Simulation summary

With Boltzmann equation in PET-MAD, on a structure that the potential relaxed and DFT didn't, we obtain for BMgO3Tl (P213, no. 198) (temperature: 300) a MLIP-BTE ⟨κ_lat⟩ at 300 K of 1.24 W m-1 K-1, a lattice thermal conductivity (LTC) along the highest-LTC direction, MLFF-based BTE, 300 K of 1.24 W m-1 K-1, a lattice thermal conductivity along the least conductive direction at 300 K (BTE, machine-learned potential) of 1.24 W m-1 K-1, a lattice thermal conductivity anisotropy ratio κ_max/κ_min at 300 K (BTE, machine-learned potential) of 1.00, a direction-averaged LTC in the isotopically pure limit at 300 K (MLP-based phonon BTE) of 1.24 W m-1 K-1 and a mean relative phonon linewidth at 300 K (BTE, machine-learning potential) of 4.62 %. Calculations on Al2BiO6Sm (Pmn21, no. 31) (temperature: 300) with Boltzmann equation in PET-OMat, on a structure that the potential relaxed and DFT didn't yield a MLIP-BTE ⟨κ_lat⟩ at 300 K of 3.04 W m-1 K-1, a lattice thermal conductivity (LTC) along the highest-LTC direction, MLFF-based BTE, 300 K of 3.51 W m-1 K-1, a lattice thermal conductivity along the least conductive direction at 300 K (BTE, machine-learned potential) of 2.47 W m-1 K-1, a lattice thermal conductivity anisotropy ratio κ_max/κ_min at 300 K (BTE, machine-learned potential) of 1.43, a direction-averaged LTC in the isotopically pure limit at 300 K (MLP-based phonon BTE) of 3.05 W m-1 K-1 and a mean relative phonon linewidth at 300 K (BTE, machine-learning potential) of 3.11 %. With Boltzmann equation in PET-MAD, on a structure that the potential relaxed and DFT didn't, we obtain for ISbTe2Zn4 (I-42m, no. 121) (temperature: 300) a MLIP-BTE ⟨κ_lat⟩ at 300 K of 2.92 W m-1 K-1, a lattice thermal conductivity (LTC) along the highest-LTC direction, MLFF-based BTE, 300 K of 2.96 W m-1 K-1, a lattice thermal conductivity along the least conductive direction at 300 K (BTE, machine-learned potential) of 2.82 W m-1 K-1, a lattice thermal conductivity anisotropy ratio κ_max/κ_min at 300 K (BTE, machine-learned potential) of 1.05, a direction-averaged LTC in the isotopically pure limit at 300 K (MLP-based phonon BTE) of 2.94 W m-1 K-1 and a mean relative phonon linewidth at 300 K (BTE, machine-learning potential) of 2.93 %. Calculations on BeB2S4 (I-42m) (temperature: 300) with Boltzmann equation in PET-MAD, on a structure that the potential relaxed and DFT didn't yield a MLIP-BTE ⟨κ_lat⟩ at 300 K of 66.90 W m-1 K-1, a lattice thermal conductivity (LTC) along the highest-LTC direction, MLFF-based BTE, 300 K of 77.50 W m-1 K-1, a lattice thermal conductivity along the least conductive direction at 300 K (BTE, machine-learned potential) of 45.69 W m-1 K-1, a lattice thermal conductivity anisotropy ratio κ_max/κ_min at 300 K (BTE, machine-learned potential) of 1.70, a direction-averaged LTC in the isotopically pure limit at 300 K (MLP-based phonon BTE) of 70.35 W m-1 K-1 and a mean relative phonon linewidth at 300 K (BTE, machine-learning potential) of 0.37 %. With Boltzmann equation in PET-OMat, on a structure that the potential relaxed and DFT didn't, we obtain for Ba2CuO6Te (P-1, no. 2) (temperature: 300) a MLIP-BTE ⟨κ_lat⟩ at 300 K of 0.99 W m-1 K-1, a lattice thermal conductivity (LTC) along the highest-LTC direction, MLFF-based BTE, 300 K of 1.14 W m-1 K-1, a lattice thermal conductivity along the least conductive direction at 300 K (BTE, machine-learned potential) of 0.81 W m-1 K-1, a lattice thermal conductivity anisotropy ratio κ_max/κ_min at 300 K (BTE, machine-learned potential) of 1.41, a direction-averaged LTC in the isotopically pure limit at 300 K (MLP-based phonon BTE) of 0.99 W m-1 K-1 and a mean relative phonon linewidth at 300 K (BTE, machine-learning potential) of 5.76 %. With Boltzmann equation in PET-MAD, on a structure that the potential relaxed and DFT didn't, we obtain for AgBa2CaHf3O12Ta (P1, no. 1) (temperature: 300) a MLIP-BTE ⟨κ_lat⟩ at 300 K of 1.76 W m-1 K-1, a lattice thermal conductivity (LTC) along the highest-LTC direction, MLFF-based BTE, 300 K of 1.82 W m-1 K-1, a lattice thermal conductivity along the least conductive direction at 300 K (BTE, machine-learned potential) of 1.70 W m-1 K-1, a lattice thermal conductivity anisotropy ratio κ_max/κ_min at 300 K (BTE, machine-learned potential) of 1.07, a direction-averaged LTC in the isotopically pure limit at 300 K (MLP-based phonon BTE) of 1.76 W m-1 K-1 and a relative coherence contribution to the lattice thermal conductivity at 300 K (BTE, machine-learned potential) of 43.79 %. Calculations on yttrium tungstate (P21/c, no. 14) (temperature: 300) with Boltzmann equation in PET-MAD, on a structure that the potential relaxed and DFT didn't yield a MLIP-BTE ⟨κ_lat⟩ at 300 K of 0.95 W m-1 K-1, a lattice thermal conductivity (LTC) along the highest-LTC direction, MLFF-based BTE, 300 K of 1.03 W m-1 K-1, a lattice thermal conductivity along the least conductive direction at 300 K (BTE, machine-learned potential) of 0.82 W m-1 K-1, a lattice thermal conductivity anisotropy ratio κ_max/κ_min at 300 K (BTE, machine-learned potential) of 1.26, a direction-averaged LTC in the isotopically pure limit at 300 K (MLP-based phonon BTE) of 0.95 W m-1 K-1 and a mean relative phonon linewidth at 300 K (BTE, machine-learning potential) of 3.60 %. With Boltzmann equation in PET-MAD, on a structure that the potential relaxed and DFT didn't, we obtain for CuGaGe2P4 (I-42m, no. 121) (temperature: 300) a MLIP-BTE ⟨κ_lat⟩ at 300 K of 37.59 W m-1 K-1, a lattice thermal conductivity (LTC) along the highest-LTC direction, MLFF-based BTE, 300 K of 38.19 W m-1 K-1, a lattice thermal conductivity along the least conductive direction at 300 K (BTE, machine-learned potential) of 36.41 W m-1 K-1, a lattice thermal conductivity anisotropy ratio κ_max/κ_min at 300 K (BTE, machine-learned potential) of 1.05, a direction-averaged LTC in the isotopically pure limit at 300 K (MLP-based phonon BTE) of 39.77 W m-1 K-1 and a mean relative phonon linewidth at 300 K (BTE, machine-learning potential) of 0.86 %. Calculations on ILuS (Pmmn, no. 59) (temperature: 300) with Boltzmann equation in PET-MAD, on a structure that the potential relaxed and DFT didn't yield a MLIP-BTE ⟨κ_lat⟩ at 300 K of 2.94 W m-1 K-1, a lattice thermal conductivity (LTC) along the highest-LTC direction, MLFF-based BTE, 300 K of 4.90 W m-1 K-1, a lattice thermal conductivity along the least conductive direction at 300 K (BTE, machine-learned potential) of 0.25 W m-1 K-1, a lattice thermal conductivity anisotropy ratio κ_max/κ_min at 300 K (BTE, machine-learned potential) of 19.89, a direction-averaged LTC in the isotopically pure limit at 300 K (MLP-based phonon BTE) of 2.96 W m-1 K-1 and a mean relative phonon linewidth at 300 K (BTE, machine-learning potential) of 1.90 %. Calculations on AuInSn2Te8Zn2 (P-4, no. 81) (temperature: 300) with Boltzmann equation in PET-MAD, on a structure that the potential relaxed and DFT didn't yield a MLIP-BTE ⟨κ_lat⟩ at 300 K of 0.38 W m-1 K-1, a lattice thermal conductivity (LTC) along the highest-LTC direction, MLFF-based BTE, 300 K of 0.42 W m-1 K-1, a lattice thermal conductivity along the least conductive direction at 300 K (BTE, machine-learned potential) of 0.37 W m-1 K-1, a lattice thermal conductivity anisotropy ratio κ_max/κ_min at 300 K (BTE, machine-learned potential) of 1.14, a direction-averaged LTC in the isotopically pure limit at 300 K (MLP-based phonon BTE) of 0.39 W m-1 K-1 and a mean relative phonon linewidth at 300 K (BTE, machine-learning potential) of 6.29 %. Calculations on Ag3Cu3Cd3Sb4S12 (R3) (temperature: 300) with Boltzmann equation in PET-MAD, on a structure that the potential relaxed and DFT didn't yield a MLIP-BTE ⟨κ_lat⟩ at 300 K of 0.49 W m-1 K-1, a lattice thermal conductivity (LTC) along the highest-LTC direction, MLFF-based BTE, 300 K of 0.52 W m-1 K-1, a lattice thermal conductivity along the least conductive direction at 300 K (BTE, machine-learned potential) of 0.48 W m-1 K-1, a lattice thermal conductivity anisotropy ratio κ_max/κ_min at 300 K (BTE, machine-learned potential) of 1.08, a direction-averaged LTC in the isotopically pure limit at 300 K (MLP-based phonon BTE) of 0.50 W m-1 K-1 and a mean relative phonon linewidth at 300 K (BTE, machine-learning potential) of 5.04 %. With Boltzmann equation in PET-MAD, on a structure that the potential relaxed and DFT didn't, we obtain for GeO6TeZn (P42nm, no. 102) (temperature: 300, grain: 20) a MLIP-BTE ⟨κ_lat⟩ at 300 K of 15.21 W m-1 K-1, a lattice thermal conductivity (LTC) along the highest-LTC direction, MLFF-based BTE, 300 K of 16.45 W m-1 K-1, a lattice thermal conductivity along the least conductive direction at 300 K (BTE, machine-learned potential) of 14.58 W m-1 K-1, a lattice thermal conductivity anisotropy ratio κ_max/κ_min at 300 K (BTE, machine-learned potential) of 1.13, a direction-averaged LTC in the isotopically pure limit at 300 K (MLP-based phonon BTE) of 15.61 W m-1 K-1 and a mean relative phonon linewidth at 300 K (BTE, machine-learning potential) of 1.23 %.